First-principles data

tetragonal Co2 O8 Pa1 U1 [I-4m2] was studied in r2SCAN+U, where its m<sub>h</sub> (∥ ab) equals 2.5 m_e and its c-axis hole mass m<sub>h</sub>,c equals 1.4 m_e.
YbYCl6 [C2] was studied in r2SCAN+rVV10, where its effective mass of holes in the b direction equals 6.0 m_e, its m<sub>h</sub> at 7° to [100] equals 7.2 m_e and its effective mass of holes at 7° to the ab-plane normal equals 25 m_e.